## Cs₂LiCeF₆ (Fm3̄m)
r2SCAN+U results
formation energy: -3.56 eV atom⁻¹

## CsMgSb (P4/nmm)
r2SCANh results
formation energy: -0.77 eV atom⁻¹